Compound & System & Method & Remark & Binding energy (positive if bound) relative to 2 separate atoms of interstitial F 4.9 Å into the amorphous SiO2 (Fermi level at the CBM of amorphous ZrO2) [eV] \\
\hline
V_O with 2 added F near the a-ZrO$_2$/a-SiO$_2$ interface & 0.3 Å deep in a-ZrO$_2$, measured from interface 1 & DFT (r2SCAN) & one site in one model; not checked against measurements & 2.67 \\